Simulation summary

In on Hf's site near the interface of amorphous HfO2 on amorphous InGa3Zn2O8, 5.7 Å into the amorphous HfO2 from interface 2, at a site bonded to 7 O by r²SCAN (remark: one site in one model; one charge is only metastable; the glass itself may hold the carrier; includes a wider rearrangement of the stack; the same calculation in HSE06 missed its lab check) → thermodynamic charge-state transition energy (0/-1) measured from the valence band top of amorphous InGa3Zn2O8 -0.33 eV